Calculated properties

At the TASK level, Fe_In near the a-HfO2/a-In3GaZn2O8 interface (a-In3GaZn2O8 side, 0.7 Å from interface 2, site with 6 O nearest neighbors) (remark: one site in one model; one charge is only metastable; the glass itself may hold the carrier; includes a wider rearrangement of the stack; not converged with the cell's size) shows a (+2/+1) charge transition level above the VBM of amorphous In3GaZn2O8 of -0.53 eV.